Computed values

reaction cyclo[C(C)CCHC(CC)CHCH]* → CCHC(CC)CHCHCC* on Ru(0001) precovered with 9.8 O per nm², supercell area of 1.02 nm² | rev-vdW-DF2 (remark: this method missed its lab check on clean surfaces' barriers; the layer rearranges into a higher form than its reference, and a lower one may exist) | activation barrier from the adsorbed reactant: 1.25 eV
reaction Ir(acac)(CO)2* → Ir(acac)(CO)* + CO* on Ir(111) precovered with 6.2 CH3 per nm², 1.61 nm² cell, acac: acetylacetonate | rev-vdW-DF2 (remark: this method missed its lab check on clean surfaces' barriers) | activation barrier from the adsorbed reactant: 0.41 eV | energy of the transition state relative to the gas-phase reactant: -1.30 eV | energy of the transition state less that on the clean surface, both relative to the gas: 1.27 eV
Mo(NH3)F2* → Mo(NH2)F2* + H* on the Mo/N-terminated β-Mo2N(001) surface | r2SCAN+rVV10//rev-vdW-DF2 (remark: the same calculation in rev-vdW-DF2 missed its lab check; may include the slab's own magnetism) | activation barrier from the adsorbed reactant: 0.85 eV
decomposition of surface-bound Al(C2H5)(CH3O) to surface-bound Al(C2H5) and CH3O on aluminum-terminated Al3Ta(110) | RPBE//rev-vdW-DF2 (remark: the saddle has no imaginary mode on a rigid slab) | activation barrier from the adsorbed reactant: 0.60 eV
MoOI2* → MoI2* + O* on the Si-terminated (10-11) surface of hexagonal MoSi2 | RPBE//rev-vdW-DF2 | activation barrier from the adsorbed reactant: 0.70 eV
bond-breaking step that turns adsorbed HN(CH3)2 into adsorbed N(CH3)2 plus hydrogen adatom on Ni/Si-terminated NiSi(111) | rev-vdW-DF2 (remark: this method missed its lab check) | activation barrier from the adsorbed reactant: 0.81 eV | energy of the transition state relative to the gas-phase reactant: -0.74 eV
elementary step CpH* → (Cp)* + H* on the Si termination of NiSi2(111) | r2SCAN+rVV10//rev-vdW-DF2 (remark: the same calculation in rev-vdW-DF2 missed its lab check) | activation barrier from the adsorbed reactant: 1.32 eV | energy of the transition state relative to the gas-phase reactant: -0.33 eV
loss of one H atom from adsorbed CH3CCH3 to the surface, forming CH3CCH2* and H*, on Al-terminated Al3Ti(110) | RPBE//rev-vdW-DF2 | activation barrier from the adsorbed reactant: 1.33 eV
dissociation of adsorbed Al(N(CH3)3) into Al* and N(CH3)3* on Mo(110) | r2SCAN+rVV10//rev-vdW-DF2 (remark: the same calculation in rev-vdW-DF2 missed its lab check) | activation barrier from the adsorbed reactant: 1.09 eV
the reaction Ti(CH3)Cl3* → Ti(CH3)Cl2* + Cl* on Al-terminated γ-TiAl(110) | rev-vdW-DF2 (remark: this method missed its lab check) | activation barrier from the adsorbed reactant: 0.55 eV | energy of the transition state relative to the gas-phase reactant: -1.81 eV
H atom transfer from adsorbed CH3CH2CH2C to the Si-terminated C54-TiSi2(111) surface, leaving CH3CH2CHC* | RPBE//rev-vdW-DF2 | activation barrier from the adsorbed reactant: 0.81 eV
the reaction CpH* → (Cp)* + H* on Rh(111) precovered with 7.9 CO per nm², 1.01 nm² cell | RPBE//rev-vdW-DF2 (remark: the reactant is unbound in this method, so this means little) | activation barrier from the adsorbed reactant: 0.33 eV
the reaction W(CH2)* → W* + CH2* on Si-terminated tetragonal WSi2(112) | optB88-vdW//rev-vdW-DF2 (remark: the same calculation in rev-vdW-DF2 missed its lab check) | activation barrier from the adsorbed reactant: 1.34 eV
step Rh(CH3CH(CH2)CH3)* → Rh* + CH3CH(CH2)CH3* on the Al/Rh-terminated RhAl(110) surface | r2SCAN+rVV10//rev-vdW-DF2 (remark: the same calculation in rev-vdW-DF2 missed its lab check) | activation barrier from the adsorbed reactant: 0.91 eV
loss of one Br atom from adsorbed SiBr2 to the surface, forming SiBr* and Br*, on Si-terminated Mo3Si(110) | RPBE//rev-vdW-DF2 | activation barrier from the adsorbed reactant: 0.29 eV | energy of the transition state relative to the gas-phase reactant: -1.44 eV
SiCl2OC(CH3)(CHC(CH3)(O))_ad → SiClOC(CH3)(CHC(CH3)(O))_ad + Cl_ad on RuSi(110) (CsCl prototype, Ru/Si termination) | rev-vdW-DF2 (remark: this method missed its lab check; the saddle has no imaginary mode on a rigid slab) | activation barrier from the adsorbed reactant: 0.64 eV